Calculated properties

Q: What does r2SCAN with HSE06 band edges give for silicon replacing gallium in AgZn₂GaO₄ (No. 121) (at the chemical potentials of the host's decomposition phases) (remark: further charges may be stable)?
A: The defect formation energy at mid-gap is -0.27 eV.